Calculated properties

OH/H-terminated Si(100)-(2×1) (one of each per dimer, all OH on the same side of the dimer row), band of the rock of CH3 bonded to Si (mixed with the antisymmetric Si-C stretch of CH3 bonded to Si; the 3rd highest in wavenumber of 3 such; 3 modes per cell) at the reacting site after the step O-H* + SiMe3(NMe2) → O-SiMe3* + HNMe2, 1.2 nm² per periodic cell; DFT-PBEsol (remark: not checked against measurements; the product may have lower forms); IR intensity per cell from the dynamic dipole normal to the surface: 0.1 km/mol
(0001) face of beta-Si₃N₄ carrying 6.0 NH₂ sites and 6.0 NH sites per nm², band of the C-H stretch of CH3 bonded to N (the 3rd highest in wavenumber of 3 such; 3 modes per cell) at the reacting site after the step N-H* + SiMe2(NMe2)2 → N-SiMe(NMe2)2* + CH4, 1.5 nm² per periodic cell; DFT-PBEsol (remark: not checked against measurements; the product may have lower forms); IR intensity per cell from the dynamic dipole normal to the surface: 130 km/mol